Crystal	Space group	System	Functional	Calculated minimum direct band gap [eV]
SrAg2Te2	I4/mmm	(100) surface, 4.2 Å film	HISS	1.259
MgSSe2Zn2 (100) surface	Imm2	9.9 Å thick film	r2SCAN	2.714